First-principles data

Within PBEsol on rescaled r2SCAN geometries, the Hᵢ defect in orthorhombic titanium silicide TiSi₂ (Cmcm) (p(H₂) = 1 bar, compound formation neglected) (remark: not checked against measurements) is found to have a base-10 logarithm of the solid solubility of hydrogen at 100 °C in atoms per matrix atom of -16.3, a base-10 logarithm of the solid solubility of hydrogen at 400 °C in atoms per matrix atom of -10.5 and a base-10 logarithm of the solid solubility of hydrogen at 800 °C in atoms per matrix atom of -7.8.

The Hᵢ defect in hexagonal Hf (P6₃/mmc) (p(H₂) = 1 bar, compound formation neglected) was studied in RPBE on rescaled r2SCAN geometries (remark: beyond the dilute limit, so only a formal value), where its base-10 logarithm of the solid solubility of hydrogen at 100 °C in atoms per matrix atom equals -0.9 and its base-10 logarithm of the solid solubility of hydrogen at 400 °C in atoms per matrix atom equals -1.9.

Within PBEsol on rescaled r2SCAN geometries, interstitial H in Nb2N (P-31m) (under 1 bar of H2, if no compound forms) (remark: not checked against measurements; beyond the dilute limit, so only a formal value) is found to have a base-10 logarithm of the solid solubility of hydrogen at 100 °C in atoms per matrix atom of -0.3 and a base-10 logarithm of the solid solubility of hydrogen at 400 °C in atoms per matrix atom of -1.9.

Interstitial H in Zr (P63/mmc) (under 1 bar of H2, if no compound forms) was studied in RPBE on rescaled r2SCAN geometries (remark: beyond the dilute limit, so only a formal value), where its base-10 logarithm of the solid solubility of hydrogen at 100 °C in atoms per matrix atom equals 0.9, its base-10 logarithm of the solid solubility of hydrogen at 400 °C in atoms per matrix atom equals -0.9 and its base-10 logarithm of the solid solubility of hydrogen at 800 °C in atoms per matrix atom equals -1.6.

Within PBEsol on rescaled r2SCAN geometries, the Hᵢ defect in cubic zirconium nitride ZrN (Fm3̄m) (p(H₂) = 1 bar, compound formation neglected) (remark: not checked against measurements) is found to have a base-10 logarithm of the solid solubility of hydrogen at 100 °C in atoms per matrix atom of -22.6, a base-10 logarithm of the solid solubility of hydrogen at 400 °C in atoms per matrix atom of -14.2 and a base-10 logarithm of the solid solubility of hydrogen at 800 °C in atoms per matrix atom of -10.3.

Within r²SCAN, the Hᵢ defect in cubic Mo (Im3̄m) (p(H₂) = 1 bar, compound formation neglected) is found to have a base-10 logarithm of the solid solubility of hydrogen at 100 °C in atoms per matrix atom of -11.8, a base-10 logarithm of the solid solubility of hydrogen at 400 °C in atoms per matrix atom of -7.8 and a base-10 logarithm of the solid solubility of hydrogen at 800 °C in atoms per matrix atom of -6.0.

The bound vacancy–hydrogen pair in hexagonal Re (P6₃/mmc) (equilibrated vacancies, P_H₂ = 1 bar, provided no compound phase forms) was studied in r²SCAN (remark: not checked against measurements), where its base-10 logarithm of the solid solubility of hydrogen at 100 °C in atoms per matrix atom equals -42.6, its base-10 logarithm of the solid solubility of hydrogen at 400 °C in atoms per matrix atom equals -25.0 and its base-10 logarithm of the solid solubility of hydrogen at 800 °C in atoms per matrix atom equals -16.9.

Within r2SCAN+rVV10 on rescaled r2SCAN geometries, the Hᵢ defect in cubic Al (Fm3̄m) (p(H₂) = 1 bar, compound formation neglected) is found to have a base-10 logarithm of the solid solubility of hydrogen at 100 °C in atoms per matrix atom of -13.9, a base-10 logarithm of the solid solubility of hydrogen at 400 °C in atoms per matrix atom of -9.0 and a base-10 logarithm of the solid solubility of hydrogen at 800 °C in atoms per matrix atom of -6.6.

Within RPBE, the Hᵢ defect in cubic Co (Fm3̄m) (FM, at 1 bar H₂, compound formation neglected) is found to have a base-10 logarithm of the solid solubility of hydrogen at 100 °C in atoms per matrix atom of -7.3, a base-10 logarithm of the solid solubility of hydrogen at 400 °C in atoms per matrix atom of -5.5 and a base-10 logarithm of the solid solubility of hydrogen at 800 °C in atoms per matrix atom of -4.7.

Within PBEsol on rescaled r2SCAN geometries, the Hᵢ defect in cubic tantalum carbide TaC (Fm3̄m) (p(H₂) = 1 bar, compound formation neglected) (remark: not checked against measurements) is found to have a base-10 logarithm of the solid solubility of hydrogen at 100 °C in atoms per matrix atom of -32.0, a base-10 logarithm of the solid solubility of hydrogen at 400 °C in atoms per matrix atom of -19.1 and a base-10 logarithm of the solid solubility of hydrogen at 800 °C in atoms per matrix atom of -13.1.

Within PBEsol on rescaled r2SCAN geometries, interstitial H in Ni3Si (Pm-3m) (under 1 bar of H2, if no compound forms) (remark: not checked against measurements; beyond the dilute limit, so only a formal value) is found to have a base-10 logarithm of the solid solubility of hydrogen at 100 °C in atoms per matrix atom of 0.2 and a base-10 logarithm of the solid solubility of hydrogen at 400 °C in atoms per matrix atom of -1.7.

Within r²SCAN, the bound vacancy–hydrogen pair in cubic Ta (Im3̄m) (equilibrated vacancies, P_H₂ = 1 bar, provided no compound phase forms) (remark: not checked against measurements) is found to have a base-10 logarithm of the solid solubility of hydrogen at 100 °C in atoms per matrix atom of -33.1, a base-10 logarithm of the solid solubility of hydrogen at 400 °C in atoms per matrix atom of -19.4 and a base-10 logarithm of the solid solubility of hydrogen at 800 °C in atoms per matrix atom of -13.0.

The Hᵢ defect in orthorhombic zirconium silicide ZrSi₂ (Cmcm) (p(H₂) = 1 bar, compound formation neglected) was studied in r²SCAN (remark: not checked against measurements), where its base-10 logarithm of the solid solubility of hydrogen at 100 °C in atoms per matrix atom equals -16.7, its base-10 logarithm of the solid solubility of hydrogen at 400 °C in atoms per matrix atom equals -10.7 and its base-10 logarithm of the solid solubility of hydrogen at 800 °C in atoms per matrix atom equals -7.9.

Within r2SCAN+rVV10 on rescaled r2SCAN geometries, the Hᵢ defect in cubic titanium nitride TiN (Fm3̄m) (p(H₂) = 1 bar, compound formation neglected) (remark: not checked against measurements) is found to have a base-10 logarithm of the solid solubility of hydrogen at 100 °C in atoms per matrix atom of -36.8, a base-10 logarithm of the solid solubility of hydrogen at 400 °C in atoms per matrix atom of -22.0 and a base-10 logarithm of the solid solubility of hydrogen at 800 °C in atoms per matrix atom of -15.1.

Within RPBE on rescaled r2SCAN geometries, the Hᵢ defect in cubic Ag (Fm3̄m) (p(H₂) = 1 bar, compound formation neglected) is found to have a base-10 logarithm of the solid solubility of hydrogen at 100 °C in atoms per matrix atom of -14.4, a base-10 logarithm of the solid solubility of hydrogen at 400 °C in atoms per matrix atom of -9.2 and a base-10 logarithm of the solid solubility of hydrogen at 800 °C in atoms per matrix atom of -6.6.

Within PBEsol on rescaled r2SCAN geometries, H trapped at a vacancy in Au (Fm-3m) (vacancies in equilibrium, under 1 bar of H2, if no compound forms) (remark: not checked against measurements) is found to have a base-10 logarithm of the solid solubility of hydrogen at 100 °C in atoms per matrix atom of -15.6, a base-10 logarithm of the solid solubility of hydrogen at 400 °C in atoms per matrix atom of -9.7 and a base-10 logarithm of the solid solubility of hydrogen at 800 °C in atoms per matrix atom of -7.0.

Within r²SCAN, the Hᵢ defect in hexagonal zirconium boride ZrB₂ (P6/mmm) (p(H₂) = 1 bar, compound formation neglected) (remark: not checked against measurements) is found to have a base-10 logarithm of the solid solubility of hydrogen at 100 °C in atoms per matrix atom of -23.9, a base-10 logarithm of the solid solubility of hydrogen at 400 °C in atoms per matrix atom of -14.9 and a base-10 logarithm of the solid solubility of hydrogen at 800 °C in atoms per matrix atom of -10.7.

Within r²SCAN, the Hᵢ defect in cubic hafnium carbide HfC (Fm3̄m) (p(H₂) = 1 bar, compound formation neglected) (remark: not checked against measurements) is found to have a base-10 logarithm of the solid solubility of hydrogen at 100 °C in atoms per matrix atom of -15.4, a base-10 logarithm of the solid solubility of hydrogen at 400 °C in atoms per matrix atom of -9.9 and a base-10 logarithm of the solid solubility of hydrogen at 800 °C in atoms per matrix atom of -7.4.

Within PBEsol on rescaled r2SCAN geometries, interstitial H in Pd (Fm-3m) (under 1 bar of H2, if no compound forms) (remark: run without spin, though r2SCAN would give the crystal moments; beyond the dilute limit, so only a formal value) is found to have a base-10 logarithm of the solid solubility of hydrogen at 100 °C in atoms per matrix atom of 3.4, a base-10 logarithm of the solid solubility of hydrogen at 400 °C in atoms per matrix atom of 0.9 and a base-10 logarithm of the solid solubility of hydrogen at 800 °C in atoms per matrix atom of -0.2.

The Hᵢ defect in hexagonal Os (P6₃/mmc) (p(H₂) = 1 bar, compound formation neglected) was studied in r²SCAN, where its base-10 logarithm of the solid solubility of hydrogen at 100 °C in atoms per matrix atom equals -15.8, its base-10 logarithm of the solid solubility of hydrogen at 400 °C in atoms per matrix atom equals -10.3 and its base-10 logarithm of the solid solubility of hydrogen at 800 °C in atoms per matrix atom equals -7.7.

Within RPBE on rescaled r2SCAN geometries, the bound vacancy–hydrogen pair in hexagonal Ru (P6₃/mmc) (equilibrated vacancies, P_H₂ = 1 bar, provided no compound phase forms) (remark: not checked against measurements) is found to have a base-10 logarithm of the solid solubility of hydrogen at 100 °C in atoms per matrix atom of -38.1, a base-10 logarithm of the solid solubility of hydrogen at 400 °C in atoms per matrix atom of -22.5 and a base-10 logarithm of the solid solubility of hydrogen at 800 °C in atoms per matrix atom of -15.2.